DFT results

* PrNiC2 in Amm2: r2SCAN meta-GGA plasma frequency ωp 3.16 eV, Fermi-surface rms average of vF 3.50 ×10⁵ m/s, ρλ 18.6 ×10⁻¹⁶ Ω m², minimum plasma frequency 2.39 eV, max. plasma freq. 4.09 eV, ρλ product along the best axis 11.3 ×10⁻¹⁶ Ω m²
* Mg3Ag3Ga8 in Immm: r2SCAN meta-GGA plasma frequency ωp 5.02 eV, Fermi-surface rms average of vF 9.20 ×10⁵ m/s, ρλ 18.8 ×10⁻¹⁶ Ω m², minimum plasma frequency 4.30 eV, max. plasma freq. 5.70 eV, ρλ product along the best axis 15.2 ×10⁻¹⁶ Ω m²